Computed values

Formula	Symmetry	Case	Theory	Remark	Result
rhombohedral CuGaHfTiO6	R3, #146	-	PBE	doubtful	hole effective mass mh* harmonically averaged over directions 4.553 mₑ
orthorhombic WO3	Cmcm, #63	-	PBEsol	doubtful	hole effective mass mh* harmonically averaged over directions 1.665 mₑ
SbY3O6	R3	-	PBE	-	hole effective mass mh* harmonically averaged over directions 2.199 mₑ
trigonal ordered Cd0.5Zn0.5S	P3m1, #156	at 6 GPa	PBEsol	-	hole effective mass mh* harmonically averaged over directions 0.410 mₑ
Na2Zn2O3	P21/c	-3.6% biaxial strain in the (100) plane	r2SCAN	-	hole effective mass mh* harmonically averaged over directions 0.826 mₑ
trigonal Cs3BiSbBr9	P3m1, #156	-	AM05	-	hole effective mass mh* harmonically averaged over directions 1.036 mₑ
rhombohedral ScAl3O6	R3, #146	-	TPSS	doubtful	hole effective mass mh* harmonically averaged over directions 1.017 mₑ
cubic Sr4SiIBr3	P-43m, #215	-	PBE	doubtful: the gap is so narrow that the bands may be inverted	hole effective mass mh* harmonically averaged over directions 0.368 mₑ
rhombohedral PbBi2TiO6	R3, #146	-	r2SCAN	-	hole effective mass mh* harmonically averaged over directions 0.852 mₑ
tetragonal MgSn5O6	P4mm, #99	+1.5% equibiaxial strain in (001)	vdW-DF-cx	-	hole effective mass mh* harmonically averaged over directions 1.775 mₑ
tetragonal CsPbFBr2	P4/mmm, #123	ε_[110] = -2.25%, uniaxial	PBE	-	hole effective mass mh* harmonically averaged over directions 0.228 mₑ; total energy per atom referenced to zero strain 1.069 meV per atom; longitudinal stress in uniaxial tension (+) or compression (−) -0.392 GPa
Bi2SbAsSe3Te3	-	nanosheet, -2% equibiaxial in-plane strain	PBEsol	doubtful	hole effective mass mh* harmonically averaged over directions 0.471 mₑ
monoclinic InSc3O6	Pm, #6	at 2 GPa	r2SCAN	doubtful	hole effective mass mh* harmonically averaged over directions 1.372 mₑ
orthorhombic tridymite (SiO2)	C2221	+1.5% uniaxial strain along [010]	PBE	doubtful	hole effective mass mh* harmonically averaged over directions 2.538 mₑ
rhombohedral Ti4Pt3NiGe4	R3m, #160	+3% biaxial strain parallel to (0001), zero out-of-plane strain	r2SCAN	-	hole effective mass mh* harmonically averaged over directions 0.655 mₑ; total energy per atom referenced to zero strain 33.01 meV per atom; average in-plane normal stress (+ tensile, − compressive) 9.971 GPa
monoclinic Ga2S3	Cc	-	PBE+D3(BJ)	doubtful	hole effective mass mh* harmonically averaged over directions 0.731 mₑ
tetragonal YScAl2N4	P4/mmm, #123	-	LDA	-	hole effective mass mh* harmonically averaged over directions 0.259 mₑ
cubic perovskite PbSnO3	Pm-3m	+1% uniaxial strain along [001]	PBEsol	doubtful	hole effective mass mh* harmonically averaged over directions 1.422 mₑ
GaScN2	P3m1	-	r2SCAN+rVV10	-	hole effective mass mh* harmonically averaged over directions 0.672 mₑ
monoclinic InGa3Al3As7	Cm, #8	cell parameters taken from InGa3Al3P7	PBEsol	-	hole effective mass mh* harmonically averaged over directions 0.208 mₑ
Ta2O5	Pmmn	-1.5% uniaxial strain along [010]	r2SCAN	-	hole effective mass mh* harmonically averaged over directions 2.210 mₑ; total energy per atom referenced to zero strain 2.488 meV per atom; longitudinal stress in uniaxial tension (+) or compression (−) -3.858 GPa
rhombohedral Mg2GeSiO6	R3, #146	-	mBJ	-	hole effective mass mh* harmonically averaged over directions 2.708 mₑ
CaCdSi2O6	C2/c	-	PBEsol	-	hole effective mass mh* harmonically averaged over directions 2.215 mₑ; G_VRH 39.33 GPa; Young's modulus (Voigt–Reuss–Hill average) 103.8 GPa; Poisson's ratio νH in the Hill approximation 0.320; aggregate compressional wave velocity VP 5.970 km s⁻¹
HfSnS4	Imma	-	PBE+rVV10L	doubtful	hole effective mass mh* harmonically averaged over directions 0.742 mₑ
trigonal ordered ZrS1.5Se0.5	P3m1, #156	-	LDA	doubtful: the gap is so narrow that the bands may be inverted	hole effective mass mh* harmonically averaged over directions 0.268 mₑ
CuAlI3Br	Cm	at 1 GPa	PBE+D3(BJ)	-	hole effective mass mh* harmonically averaged over directions 0.811 mₑ
trigonal ordered MoS1.5Se0.5	P-3m1, #164	shear strain of +4.5% between the [1-100] and [11-20] directions	PBE+D3(BJ)	-	hole effective mass mh* harmonically averaged over directions 0.844 mₑ; total energy per atom referenced to zero strain 9.468 meV per atom; shear stress component 3.762 GPa
rhombohedral ZnSiO3	R32, #155	ε_[11-20] = +1.5%, uniaxial	PBE	-	hole effective mass mh* harmonically averaged over directions 1.258 mₑ
trigonal Cd6S5Se	P3m1, #156	+0.8% equibiaxial strain in (10-10)	PBEsol	-	hole effective mass mh* harmonically averaged over directions 0.339 mₑ; total energy per atom referenced to zero strain 0.686 meV per atom; average in-plane normal stress (+ tensile, − compressive) 0.638 GPa
Na3V6N11	P4bm	-	r2SCAN+D3(BJ)	-	hole effective mass mh* harmonically averaged over directions 1.674 mₑ
tetragonal LuTaO4	P-4m2, #115	-	LDA	-	hole effective mass mh* harmonically averaged over directions 1.419 mₑ
orthorhombic GaScAl2O6	Pmma, #51	67% unlike-species pairs, Pmma ordering	AM05	-	hole effective mass mh* harmonically averaged over directions 1.385 mₑ